r2SCAN run on (02-21) Sr4HfO6 surface in R-3c, outermost layer O, subsurface Sr2O (out of Sr2O2) and O and, on the other side, outermost layer O (out of Sr2O2), subsurface O and Sr finished: γ_avg = 1.10 J m-2, occupied surface-state level above the bulk VBM = 0.57 eV, unoccupied surface-state depth (E_c − E_ss) = 1.23 eV, directionally averaged mean tensile surface stress f = 0.8 N/m
r2SCAN run on Y2Ni3Si5 in Ibam, (110) surface, ending in half a plane of Y over Si and, on the other side, ending in half a plane of Y over 2 Si finished: γ_avg = 1.72 J m-2, directionally averaged mean tensile surface stress f = 1.4 N/m